crystal  symmetry  method  result
La2Se2S  Ibam  r²SCAN+rVV10  minimum La–S interatomic distance 2.82 Å; minimum La–Se interatomic distance 2.98 Å
BaCu₂Ge₂  I4/mmm  r2SCAN  minimum Cu–Ge interatomic distance 2.50 Å; minimum Ba–Ge interatomic distance 3.40 Å
CdAu₂Br₈  C2/c  r²SCAN+rVV10  minimum Au–Br interatomic distance 2.43 Å; minimum Cd–Br interatomic distance 2.76 Å
Ca₂Pt₆As  C2/m  r2SCAN  minimum Pt–As interatomic distance 2.46 Å; minimum Ca–Pt interatomic distance 2.95 Å
La₂NiPtN  P4/mmm  r2SCAN  minimum Ni–N interatomic distance 1.83 Å; minimum La–N interatomic distance 2.59 Å; minimum La–Pt interatomic distance 3.17 Å
Y₁₂Pd₆In  Im-3  r2SCAN  minimum Y–Pd interatomic distance 2.70 Å; minimum Y–In interatomic distance 3.49 Å
Y₆AlTe₅  C2/m  r²SCAN+rVV10  minimum Y–Al interatomic distance 2.88 Å; minimum Y–Te interatomic distance 3.08 Å
CaRuRhGe2  I-4m2  r2SCAN  minimum Rh–Ge interatomic distance 2.43 Å; minimum Ru–Ge interatomic distance 2.43 Å; minimum Ca–Ge interatomic distance 3.26 Å
RbTmGeTe₃  P2₁/m  r²SCAN+rVV10  minimum Ge–Te interatomic distance 2.66 Å; minimum Tm–Te interatomic distance 3.00 Å; minimum Rb–Te interatomic distance 3.61 Å
La₇Pt₂Ag  P4/mbm  r2SCAN  minimum La–Pt interatomic distance 2.99 Å; minimum La–Ag interatomic distance 3.34 Å
Cs₃IrF₇  P4/mbm  r2SCAN  minimum Ir–F interatomic distance 1.93 Å; minimum Cs–F interatomic distance 2.95 Å
CrMn₂  P6₃/mmc  r2SCAN  Mn–Mn nearest-neighbor distance 2.43 Å; minimum Cr–Mn interatomic distance 2.87 Å